Simulation summary

Al3In2P3Sb2 (Cm); DFT-PBEsol; average volume per atom: 25.7 Å³ per atom
InSc3Al2N6 (P3m1), on the lattice of InGa3Al2N6; DFT-PBEsol; reciprocal of the direction-averaged inverse hole effective mass: 0.848 m_0